Calculated properties

4H-SiC (P63mc), Mg on Si's site next to interstitial F, on the hexagonal site of Si, net spin 1 μB at charge -2 and 0 μB at charge -3 / DD-r2SCAN (remark: one charge is never the lowest (negative U); the pair isn't bound at some charges) / ΔQ (-2/-3): 1.37 amu^½ Å / maximum ionic displacement between the -2 and -3 charge states: 0.18 Å
GaSb, V_Ga, net spin 1 μB at charge -2 and 0 μB at charge -3 / HISS / ΔQ (-2/-3): 3.41 amu^½ Å / maximum ionic displacement between the -2 and -3 charge states: 0.19 Å
monoclinic ZnGaInO4 (P2/m, #10), Sn_Ga-V_Ga associate, with its cations ordered, net spin 2 μB at charge 0 and 1 μB at charge -1 / DFT-HSE06 (remark: one charge is never the lowest (negative U); the spin is unsure) / ΔQ (0/-1): 3.22 amu^½ Å / maximum ionic displacement between the 0 and -1 charge states: 0.23 Å
near-interface O vacancy in a-SiO2/β-Ga2O3(-201), 1.0 Å into the β-Ga2O3 from interface 1, at a site bonded to 3 Ga + 1 Si / DFT-HSE06 (remark: one site in one model; not converged with the cell's size; this method missed its lab check; includes rebonding) / ΔQ (+2/0): 12.0 amu^½ Å